At the r2SCAN with semicore states level, an O atom (bonded to 1 In, 1 Ga and 1 Zn at 1.82 to 2.04 Å) in amorphous InGaZnO4 (cooled at 270 K/ps) (defect-free, quenched sample 6) (remark: such values missed their lab check; a learned potential made the glass) shows a quadrupole coupling C_Q of ¹⁷O of 5.24 MHz.
At the HSE06 on r2SCAN geometries level, an In atom (bonded to 5 O; 3.51 Å from the defect) at an O vacancy (charge 0; the missing O was bonded to 2 In and 2 Zn; nearest metals Zn at 1.6 Å, In at 1.9 Å, In at 2.2 Å, Zn at 2.4 Å and In at 3.5 Å) in amorphous mixed oxide of indium, gallium and zinc in the atomic proportions 2:1:1 (remark: such values missed their lab check, which had only other elements; a learned potential made the glass) shows a quadrupole coupling C_Q of ¹¹⁵In of -196 MHz.